Calculated properties

revTPSS predicts that tetragonal TiRh intermetallic (P4/mmm) (-1% biaxial strain in the (110) plane) has a DOS near EF (about ±0.2 eV) of 1.190 states/eV per atom, a mean Fermi velocity ⟨vF⟩ of 3.661 10⁵ m/s, a total energy per atom referenced to zero strain of 2.641 meV atom⁻¹ and a ⟨σ∥⟩ (tension positive) of -2.630 GPa.
MS2 predicts that TiTaNb2Ru4 (Amm2) (at 6 GPa) has a DOS near EF (about ±0.2 eV) of 0.902 states/eV per atom.
revPBE gives tetragonal Bi2FeAlO6 (bismuth iron aluminum oxide) (P4/mmm) a DOS near EF (about ±0.2 eV) of 0.323 states/eV per atom and a spin polarization P close to the Fermi level of -57.20 %.
rev-vdW-DF2 predicts that ScB3N4 (Imm2) (at 3 GPa) has a DOS near EF (about ±0.2 eV) of 0.206 states/eV per atom.
r2SCAN gives cubic BaFeO3 (barium iron oxide) (Pm-3m) (+1.5% shear strain between [001] and [110]) a DOS near EF (about ±0.2 eV) of 0.120 states/eV per atom, a spin polarization P close to the Fermi level of 80.98 %, a maximum spin magnetic moment on a single atom of 3.288 μ_B, a total energy per atom referenced to zero strain of 1.058 meV atom⁻¹ and a shear component of the stress tensor of 1.854 GPa.
PBE+D3(BJ) gives theta-Al2Cu (I4/mcm) a DOS near EF (about ±0.2 eV) of 0.333 states/eV per atom.
MS2 predicts that tetragonal Li2PbPBi (P4mm) has a DOS near EF (about ±0.2 eV) of 0.387 states/eV per atom.
PBEsol predicts that trigonal Hf2Nb intermetallic (P-3m1) has a DOS near EF (about ±0.2 eV) of 0.973 states/eV per atom.
WC predicts that SnGeTe2 (P4/nmm) (remark: doubtful) has a DOS near EF (about ±0.2 eV) of 0.455 states/eV per atom.
PBEsol predicts that alpha-zirconium (P63/mmc) (+2% biaxial strain in the (10-10) plane) has a DOS near EF (about ±0.2 eV) of 1.107 states/eV per atom, a mean Fermi velocity ⟨vF⟩ of 3.261 10⁵ m/s, a total energy per atom referenced to zero strain of 8.956 meV atom⁻¹ and a ⟨σ∥⟩ (tension positive) of 3.152 GPa.
r2SCAN gives 9R lithium metal a DOS near EF (about ±0.2 eV) of 0.460 states/eV per atom and a mean Fermi velocity ⟨vF⟩ of 8.349 10⁵ m/s.
LDA gives trigonal ReMo2S5Se (P3m1) a DOS near EF (about ±0.2 eV) of 0.406 states/eV per atom, a spin polarization P close to the Fermi level of 10.30 % and a maximum spin magnetic moment on a single atom of 0.317 μ_B.
LAK gives A15 PtNb3 (at 6 GPa) a DOS near EF (about ±0.2 eV) of 1.192 states/eV per atom.
PBE predicts that In3SbSeTe5 (Cm) (remark: doubtful) has a DOS near EF (about ±0.2 eV) of 0.204 states/eV per atom.
PBE predicts that FeCoNi (Imm2) has a DOS near EF (about ±0.2 eV) of 1.072 states/eV per atom, a mean Fermi velocity ⟨vF⟩ of 2.534 10⁵ m/s, a spin polarization P close to the Fermi level of -71.54 % and a maximum spin magnetic moment on a single atom of 2.535 μ_B.
r2SCAN gives rhombohedral Co3Sn2 intermetallic (R-3m) (+4.5% biaxial strain in the (0001) plane, other dimensions held) a DOS near EF (about ±0.2 eV) of 0.611 states/eV per atom, a spin polarization P close to the Fermi level of -42.15 % and a maximum spin magnetic moment on a single atom of 1.564 μ_B.
PBE gives tetragonal RePt2Ni intermetallic (P4/mmm) (on the lattice of FePt2Ni) a DOS near EF (about ±0.2 eV) of 1.376 states/eV per atom and a maximum spin magnetic moment on a single atom of 0.000 μ_B.
r2SCAN gives C49 TiSi2 (Cmcm) (+1.5% biaxial strain in the (010) plane) a DOS near EF (about ±0.2 eV) of 0.262 states/eV per atom.
PBEsol gives BiSbSe3 (Immm) a DOS near EF (about ±0.2 eV) of 0.512 states/eV per atom.
r2SCAN predicts that hexagonal CdZn intermetallic (P-6m2) has a DOS near EF (about ±0.2 eV) of 0.248 states/eV per atom and a mean Fermi velocity ⟨vF⟩ of 12.81 10⁵ m/s.
SCAN predicts that trigonal WTaN2 (tungsten tantalum nitride) (P3m1) has a DOS near EF (about ±0.2 eV) of 0.719 states/eV per atom and a mean Fermi velocity ⟨vF⟩ of 2.887 10⁵ m/s.
PBE predicts that orthorhombic Cu4In3Sn intermetallic (Pmm2) (+2.4% uniaxial strain along [001]) has a DOS near EF (about ±0.2 eV) of 0.319 states/eV per atom and a uniaxial tensile stress (negative in compression) of 2.459 GPa.
AM05 gives trigonal PtCuAl intermetallic (P3m1) (at 9 GPa) a DOS near EF (about ±0.2 eV) of 0.453 states/eV per atom and a mean Fermi velocity ⟨vF⟩ of 6.917 10⁵ m/s.
PBE gives orthorhombic ScMoGa2 intermetallic (Pmm2) a DOS near EF (about ±0.2 eV) of 0.696 states/eV per atom and a mean Fermi velocity ⟨vF⟩ of 3.152 10⁵ m/s.
PBE gives tetragonal WTiO4 (tungsten titanium oxide) (I-4m2) (+3% biaxial strain in the (001) plane) a DOS near EF (about ±0.2 eV) of 0.461 states/eV per atom, a total energy per atom referenced to zero strain of 36.41 meV atom⁻¹ and a ⟨σ∥⟩ (tension positive) of 15.92 GPa.
rVV10 predicts that Ta3Al (Pm-3n) has a DOS near EF (about ±0.2 eV) of 1.362 states/eV per atom.
LDA predicts that Fe2PCl (P4mm) (+2% uniaxial strain along [110], other dimensions held) has a DOS near EF (about ±0.2 eV) of 0.783 states/eV per atom, a mean Fermi velocity ⟨vF⟩ of 2.244 10⁵ m/s, a spin polarization P close to the Fermi level of -28.65 % and a maximum spin magnetic moment on a single atom of 2.021 μ_B.
RPBE predicts that orthorhombic HfTaNb2Si4 (hafnium tantalum niobium silicide) (Pmmm) has a DOS near EF (about ±0.2 eV) of 0.445 states/eV per atom.
PBE predicts that PtCd2Zn (P4/mmm) has a DOS near EF (about ±0.2 eV) of 0.340 states/eV per atom and a mean Fermi velocity ⟨vF⟩ of 9.758 10⁵ m/s.
PBE gives CuZnAs (F-43m) a DOS near EF (about ±0.2 eV) of 0.113 states/eV per atom.
PBE+rVV10L predicts that PtAu (P-6m2) has a DOS near EF (about ±0.2 eV) of 0.519 states/eV per atom, a mean Fermi velocity ⟨vF⟩ of 6.859 10⁵ m/s and a relative energy E_rel vs. the CuPt-type polymorph of 19.89 meV atom⁻¹.
LDA (VWN) predicts that rhombohedral CoNi3Si4 (cobalt nickel silicide) (R3) has a DOS near EF (about ±0.2 eV) of 0.281 states/eV per atom.